Simulation summary

When Li8P2Se (Immm) is calculated with HSE06, the theoretical band gap is 2.19 eV.

When the ScVO4(010) surface (P2/c, No. 13) is calculated with r²SCAN+rVV10, the semilocal ionisation energy is 7.89 eV and the semilocal electron affinity is 5.69 eV.

When Pb3Bi24ThTe20Se5S3 (Cm, No. 8) is calculated with r²SCAN, the net magnetic moment is 0.00 μB per atom.

As measured, Nd2O3 (Ia-3) has a density of 6.29 g/cm³ (C, phase obtained by shock compression). When C-type Nd2O3 is calculated with r²SCAN0, the density is 6.53 g/cm³.

We ran r²SCAN+rVV10 on neutral V_{Cd} in BaCd4Al12Se9S12 (Cm, No. 8) (Cd-rich) and found that its formation energy is 0.12 eV.

When the (112) surface of MoIrPt2 (I4/mmm) is calculated with r²SCAN, the adsorption energy of H2O by r2SCAN is -0.90 eV, the adsorption energy of NH3 by r2SCAN is -1.30 eV and the adsorption energy of H2O less that of NH3 by r2SCAN is 0.40 eV.

We ran r²SCAN on LiSr3CdAsS3 (R3m, No. 160) and found that its formation energy is -1.81 eV per atom.

We ran HSE06 on Cs4Sn(SH)3(SeH)3 (R3c, No. 161) and found that its theoretical least direct gap is 4.11 eV, its theoretical band gap with spin-orbit coupling is 4.03 eV, its density is 2.93 g/cm³ and its energy above competing phases is 49 meV/atom.

When Mn2Ir3Pt2 (I4/mmm, No. 139) is calculated with r²SCAN, the volume is 14.3 Å³ per atom.

We ran r²SCAN on Nb16N17 (Pmm2, No. 25) and found that its volume is 11.0 Å³ per atom.

When TiTaW3Cd (P4/nmm, No. 129) is calculated with r²SCAN, the shear modulus is 89 GPa and the Young's modulus is 228 GPa.

When PaOI3 (Cmcm, No. 63) is calculated with r²SCAN+rVV10, the density is 5.96 g/cm³, the energy above competing phases is 49 meV/atom and the cohesive energy is 4.66 eV/atom.

When LiAc2AgO4 (P4/mmm, No. 123) is calculated with r²SCAN, the theoretical least direct gap is 2.47 eV.

We ran HSE06 on Li7Sr4CuSi4O16 (P-4, No. 81) and found that its theoretical band gap with spin-orbit coupling is 4.24 eV.

We ran HSE06 on HfTiO4 (P2_1/c, No. 14) and found that its theoretical least direct gap is 4.71 eV.

When α-Zr5Si4 is calculated with r²SCAN, the surface energy of the lowest termination of the easiest face is 1.83 J/m², the work function of the lowest termination of the easiest face is 3.57 eV and the share of Si in the easiest face as seen from above is 44 %.

When RbLaYPt6 (P-3m1, No. 164) is calculated with r²SCAN, the net magnetic moment is 0.00 μB per atom.

When Ni2VPb (Pmmn, No. 59) is calculated with r²SCAN, the density is 9.40 g/cm³, the energy above competing phases is 185 meV/atom, the cohesive energy is 4.18 eV/atom and the states at Fermi level is 0.72 per eV per atom.

When FeAl7(BAs4O16)(AsO4)5 (C2) is calculated with r²SCAN+U, the volume is 13.4 Å³ per atom.

When the FeNiP6(010) surface (C2/m, No. 12) (spin polarization neglected) is calculated with r²SCAN, the surface energy is 1.30 J/m².

We ran DD-r²SCANH with spin-orbit coupling on ZnBePN3 (Cc, No. 9) and found that its excess of the least direct gap over the band gap by DD-r2SCANH is 0.69 eV.

When the FeWN2(10-12) surface (P6_3/mmc, No. 194) is calculated with r²SCAN (remark: perhaps lowered by a distortion), the surface energy is 2.32 J/m².

When Ru3Pt2 (R-3m, No. 166) is calculated with r²SCAN, the net magnetic moment is 0.00 μB per atom.

When Cs2CrO4 (C2/m, No. 12) is calculated with r²SCAN+U, the net magnetic moment is 0.00 μB per atom.

We ran PBEsol on δ′-Ti2N (I41/amd) and found that its shear modulus is 115 GPa and its Young's modulus is 288 GPa.

We ran r²SCAN on RbBa2Sr2BiCu2O8 (P-1, No. 2) and found that its shear modulus is 33 GPa and its Young's modulus is 82 GPa.

We ran r²SCAN on Ti6NiPd (F4_132, No. 210) and found that its density is 6.04 g/cm³, its energy above competing phases is 16 meV/atom, its cohesive energy is 4.87 eV/atom and its states at Fermi level is 0.79 per eV per atom.

We ran TASK on Ba2ScWO5N (I4mm, No. 107) and found that its theoretical excess of the least direct gap over the band gap in TASK is 0.03 eV.

When Sn4SF6 (R3, No. 146) is calculated with G0W0 with spin-orbit coupling, the theoretical band gap is 4.01 eV.

When Zr4N5 (R-3m, No. 166) (compare: structure) is calculated with BEEF-vdW against the same structure relaxed again, the energy in BEEF-vdW above the lower structure in its try's report is 87 meV per atom.

We ran r²SCAN on LiAg3O4 (P2_1/c, No. 14) and found that its bulk modulus is 73 GPa.

When the TiAuAl2(111) surface (P4/mmm, No. 123) is calculated with r²SCAN, the work function is 4.39 eV.